First-principles data

Sc2InAl2N5 [R3m]; DFT (PBEsol); elastic constant C13: 95.61 GPa; elastic constant C33: 476.9 GPa; elastic constant C44: 129.7 GPa; polycrystalline Poisson's ratio ν (Hill average): 0.234; vL (polycrystal): 8.788 km/s; polycrystalline transverse sound velocity: 5.175 km/s